Task: estimate the HISS result for half-Heusler PbPtHf.
Answer: electron band mass 0.59 m₀

Q: What does r2SCAN give for NbYb2AsO8 in I-4m2?
A: The electron band mass is 0.69 m₀.